First-principles data

PbBi2S4 [Pnma], temperature: 300; r2SCAN+rVV10; max. principal κL (300 K, BTE, r2SCAN) 0.93 W m-1 K-1; lattice contribution to the thermal conductivity at room temperature (directional average, single isotope per element, r2SCAN + BTE) 0.67 W m-1 K-1; 4-phonon to total scattering rate ratio for heat-carrying modes (phonon BTE, r2SCAN, 300 K) 24 %; phonon mean-free-path at a normalised accumulated thermal conductivity of 0.5 at room temperature (Peierls–Boltzmann equation, r²SCAN) 3.1 nm
YCu2In [P63/mmc]; phonons alone in r2SCAN, at 300 K; r2SCAN electron mean free path at room temperature 5.5 nm
tetragonal PbCeV2O8 [No. 119]; DFT-r2SCAN; mass per unit volume 5.48 g/cc; energy relative to competing phases -4 meV atom⁻¹; cohesive energy per atom 5.91 eV/atom
trigonal Ra2Pt [No. 164]; linear response in PBEsol; electron-phonon coupling parameter λel-ph 0.13
SbSBr [Pnma]; DD-r2SCANH with spin-orbit coupling; calculated Eg 2.6 eV; vs experimental value: optical gap 2.2 eV (approximate, light absorption)
orthorhombic RbBr2Cl [No. 26]; r2SCAN+rVV10; E_f -1.1 eV/atom
trigonal NaTlRe2O8 [No. 164]; r2SCAN, of the electrons alone, at long wavelengths; Δn 0.135; index of refraction 1.646
AcBiSb2O8 [P2]; DFT-r2SCAN; volume 14 Å^3/atom
rhombohedral KIO3 [No. 160]; DFT-r2SCAN; maximum zone-center phonon frequency without the nonanalytic correction 746 1/cm; dominant Raman peak position (120–400 cm⁻¹ window) 161 1/cm; Raman efficiency of the most intense line between 120 and 400 cm⁻¹ 68.5 10⁻⁹ per cm and steradian; combined scattering efficiency of all Raman peaks from 120 to 400 cm⁻¹ (longitudinal optical phonons omitted) 162.1 10⁻⁹ per cm and steradian; area of the most intense Raman band in the 120–400 cm⁻¹ range as a percentage of the full-spectrum area 2 %
orthorhombic W2B3 [No. 63]; DFT-r2SCAN; calculated Eg 0.0 eV
BiTeI [Pnma]; r2SCAN, of the electrons alone; Δn 0.610; index of refraction 3.209
monoclinic GeCl2 [No. 15]; mBJ; calculated mBJ band gap indirectness (E_dir − Eg) 0.00 eV
karrooite (MgTi2O5); DFT-r2SCAN; calculated Kane energy at the minimum direct band gap 0.00 eV
cubic RhPS [No. 198]; DFT-r2SCAN; ε∞ 15.66; lowest zone-centre optical mode frequency 168 1/cm; highest Γ-point phonon frequency including LO–TO splitting 473 1/cm; reciprocal effective permittivity for polarons (1/ε∞ − 1/ε0) 0.0093
rhombohedral Th2CN [No. 166]; DFT-PBEsol; ωln 26.4 meV; London magnetic penetration depth of the defect-free crystal 52 nm; ξ0 (clean limit) 265 nm; relative spread of the superconducting gap Δk across the Fermi surface 37 %; λep⟨(ħω)²⟩ 516 meV²
tetragonal CsAuBr3 perovskite [I4/mmm]; r2SCAN+rVV10 with independent particles and HSE06's gap (remark: on HSE06's gap); photovoltaic efficiency limit for an absorber thickness of 30 nm 17.1 %; abs. coeff. (589 nm) 37.17 per μm
hexagonal CsAlF4 [No. 189]; DFT-r2SCAN; mass per unit volume 4.07 g/cc; energy relative to competing phases -15 meV atom⁻¹; cohesive energy per atom 4.95 eV/atom
tetragonal CsAgTe [No. 129]; r2SCAN, of the electrons alone, at long wavelengths; Δn 0.385; index of refraction 2.449
tetragonal LiTlI2 [No. 140]; PBEsol, Reuss's bound at 300 K; BR (300 K, PBEsol) 17 GPa
chalcopyrite CdSnAs2; r2SCAN+rVV10; mass per unit volume 5.66 g/cc; energy relative to competing phases -53 meV atom⁻¹; cohesive energy per atom 2.91 eV/atom; D(EF) 0.00 per eV per atom; vs experimental value: density 5.72 g/cm³ (chalcopyrite)
orthorhombic ScTi2N2 [No. 71]; DFT-r2SCAN; magnetic moment 0.0 μB/atom
Ca4MgTl5 [P4/mmm]; DFT-r2SCAN; width of the photon-energy interval showing hyperbolic behaviour 0.00 eV; chroma √(a*² + b*²) 17; L* 85; CIELAB a* 6; b* 16; lowest principal plasma energy 5.80 eV
hexagonal TaWSe2S2 [No. 187]; DFT-r2SCAN; E_f -0.9 eV/atom
trigonal NaAl2Ge2 [No. 164]; DFT-r2SCAN; mass per unit volume 3.35 g/cc; cohesive energy per atom 3.33 eV/atom; D(EF) 0.368 per eV per atom